ZnIr2La3 in Pnma
functional: r²SCAN
E_f: -0.66 eV atom⁻¹

Cs3In4B4N4 in P-6m2
functional: r2SCAN+rVV10
E_f: -0.81 eV atom⁻¹

InBO3 (indium borate) in R32
functional: r²SCAN
E_f: -2.20 eV atom⁻¹

PtAg2Cs2Te3 in P21/m
functional: r²SCAN
E_f: -0.61 eV atom⁻¹